First-principles data

Task: estimate the r2SCAN with a full core hole result for an O atom (of a hydroxyl; neighbours Zn at 1.96 Å (which has 4 O), In at 2.03 Å (4 O); H at 0.993 Å; 0.99 Å from the defect) at interstitial H (charge +1; as a hydroxyl; nearest metals Zn at 2.5 Å, Ga at 2.7 Å, In at 2.8 Å, Zn at 3.0 Å and Zn at 3.1 Å) in amorphous In-Ga-Zn oxide (In:Ga:Zn = 1:3:6) (remark: such values missed their lab check; a learned potential made the glass).
Answer: shift of the onset of the O K-edge absorption (relative to the same atom without the defect) 1.64 eV and shift of the centroid of the O K-edge absorption (relative to the same atom without the defect) 1.29 eV

Q: What does ωB97M-V/SMD//B3LYP-D4 give for the aqueous cleavage of the Si-N bond of SiF3-NHSiF3 (a cluster model of silicon nitride) by water (helped by H3PO4) (3 further explicit waters, etchant at 1 mol/L, associative path) (remark: this method missed its lab check; ωB97M-V's Si-N barriers are far below those from measured etch rates)?
A: The gas-phase electronic part of the Gibbs energy barrier at 25 °C is 19.4 kJ/mol, the continuum solvation part of the Gibbs energy barrier at 25 °C is 36.1 kJ/mol, the zero-point part of the Gibbs energy barrier at 25 °C is -8.3 kJ/mol, the thermal enthalpy part of the Gibbs energy barrier at 25 °C is -0.2 kJ/mol and the entropic (-TΔS) part of the Gibbs energy barrier at 25 °C is -2.2 kJ/mol.

Task: estimate the ωB97M-V/C-PCM//B3LYP-D4 result for the aqueous cleavage of the Si-Si bond of SiF3-SiF3 (a cluster model of silicon) by HF (3 further explicit waters, etchant at 1 mol/L, an alternative to the lowest path found, associative path) (remark: this method missed its lab check; rough, as a constrained structure stands in for a saddle).
Answer: Gibbs energy barrier at 25 °C (largest rise from the reactants or any minimum reached first) 76.2 kJ/mol

Task: estimate the HISS result for the Zn-H pair (Zn_Al–Hᵢ) in AlN (spin state with total moment 1 μB for defect charge -1 and 0 μB for defect charge -2) (remark: one charge is never the lowest (negative U); the pair isn't bound at some charges; from an extrapolated curve; such barriers missed their lab check, and real ones can be far lower).
Answer: classical capture barrier from the configuration-coordinate curves (hole capture at charge -2) 1.11 eV

Q: What does r2SCAN give for the Mg-vacancy pair (Mg_Hf–V_O) in HfO₄Zr (Pc, no. 7) (O position, neighbour shell 2 Hf + 2 Zr averaging 2.19 Å, spin moment 1 μB at q = -1, 0 μB at q = -2, metastable at q = -1) (remark: such energies were too low in their lab check)?
A: The vertical emission energy if radiative (electron capture at charge -1) is 0.10 eV and the vertical photoionization energy (electron release from charge -2) is 1.75 eV.

Q: What does HSE06-D3(BJ) on r2SCAN+rVV10 geometries give for a parallel MgCl₂/PtS₂ bilayer (MgCl₂ on top) halfway between AbC AbC and AbC BcA stacking (anion positions in capital letters, lowest plane first, strained to remove the lattice mismatch) (remark: not checked against measurements; sensitive to the layer spacing, which this method didn't relax)?
A: The energy relative to AbC AbC stacking is 18.69 meV per unit cell.

Q: What does r2SCAN give for a substrate-free layer, 2 nm thick, parallel to the (0001) plane of trigonal Al₃Cu₂ (P-3m1, no. 164) (20-atomic-layer slab, Al-terminated on both sides, unrelaxed spacing of 0.95 Å to the subsurface Cu layer) (remark: magnetic here, unlike the bulk, perhaps spuriously)?
A: The relaxed interlayer spacing (layers 1 and 2 from the top) is 0.909 Å, the relaxed interlayer spacing (layers 2 and 3 from the top) is 0.678 Å and the relaxed interlayer spacing (layers 3 and 4 from the top) is 0.984 Å.

Task: estimate the HSE06 on r2SCAN geometries result for a Ga atom (bonded to 4 O at 1.81 to 1.89 Å) in In-Ga-O in the amorphous phase (In:Ga at. ratio 1:2) (pristine, quenched model 6) (remark: such values missed their lab check; a learned potential made the glass).
Answer: quadrupole coupling C_Q of ⁷¹Ga 21.0 MHz